When a neutral H interstitial in InAl5As5Sb in Cm (36-atom cell, from the pure elements) is calculated with r²SCAN+rVV10, the defect formation enthalpy ΔH_f is 1.38 eV. We ran SCAN on a neutral B interstitial in TiCuAl6 in P4/mmm (32-atom cell, from the pure elements) (remark: doubtful: it includes the strain energy of another functional's geometry) and found that its defect formation enthalpy ΔH_f is 0.59 eV.